DFT results

Formula, Symmetry, Method, Result
Ca10O24P6Se, #147, r2SCAN shifted to the HSE06 gap, refractive index for 589 nm light polarised normal to the c axis 1.74; n_c(589 nm) 1.76
F8Hg2MgPb, #10, r2SCAN shifted to the HSE06 gap, principal refractive index at 589 nm (30° from a) 1.71; refractive index n_b at 589 nm 1.75; refractive index at 29° from [001] at a wavelength of 589 nm 1.76
BaMo6O10, #62, r2SCAN+U shifted to the HSE06 gap, refractive index along the a axis at 589 nm 3.21; refractive index n_b at 589 nm 3.23; n_c(589 nm) 3.43
InTeI, P21/c, r2SCAN+rVV10 shifted to the HSE06 gap, "n (λ = 589 nm, E nearly ⊥ bc) 2.73; refractive index at 10° from [001] at a wavelength of 589 nm 2.84; refractive index n_b at 589 nm 2.98"
K4AgF5, I4/m, r2SCAN shifted to the HSE06 gap, refractive index for 589 nm light polarised normal to the c axis 1.47; n_c(589 nm) 1.48
Cl18Nb6Y, #148, r2SCAN+rVV10 shifted to the HSE06 gap, refractive index for 589 nm light polarised normal to the c axis 2.59; n_c(589 nm) 2.60
BiCa3N, #194, r2SCAN+rVV10 shifted to the HSE06 gap, refractive index for 589 nm light polarised normal to the c axis 3.66; n_c(589 nm) 3.33
CuNdOSe, #129, r2SCAN shifted to the HSE06 gap, refractive index for 589 nm light polarised normal to the c axis 2.81; n_c(589 nm) 2.65
K2LiAsS4, Fddd, r2SCAN+rVV10 shifted to the HSE06 gap, refractive index along the a axis at 589 nm 2.03; refractive index n_b at 589 nm 2.07; n_c(589 nm) 2.02
CdGaIO6, #163, r2SCAN shifted to the HSE06 gap, refractive index for 589 nm light polarised normal to the c axis 1.96; n_c(589 nm) 1.92
H8La2Sr, #71, r2SCAN shifted to the HSE06 gap, refractive index along the a axis at 589 nm 2.65; refractive index n_b at 589 nm 2.61; n_c(589 nm) 2.51
Ag3FrK2Sb2, #166, r2SCAN+rVV10 shifted to the HSE06 gap, refractive index for 589 nm light polarised normal to the c axis 3.91; n_c(589 nm) 3.94